With r2SCAN, we obtain for an In atom (neighbours O at 2.10, 2.11, 2.12, 2.18 and 2.19 Å; nearest metal In at 3.07 Å; 4.87 Å from the defect) at an O vacancy (charge +1; the missing O was bonded to 2 In and 2 Zn; nearest metals In at 2.1 Å, Zn at 2.2 Å, In at 2.3 Å, Zn at 2.5 Å and Zn at 3.5 Å) in amorphous In-Ga-Zn-O (In:Ga:Zn = 2:1:1) (remark: a learned potential made the glass; it may ionize in a larger cell; this form is never the stable one in HSE06) a s-like net spin within the atom's PAW radius of 0.002 electrons, a p-electron spin moment of the atom within its PAW sphere of 0.001 electrons and a d spin density integrated over the atom's PAW sphere of 0.000 electrons.